DFT results

- Ni4MnFe3 (I4/mmm): PET-OMat-S (machine-learned potential) shear modulus (Hill average) 76.94 GPa, Young's modulus (Hill average) 193.3 GPa, highest zone-centre vibration of the computed cell 301.0 cm⁻¹, Poisson's ratio (Hill average) 0.257, longitudinal speed of sound in a polycrystal 5.285 km/s, transverse speed of sound in a polycrystal 3.024 km/s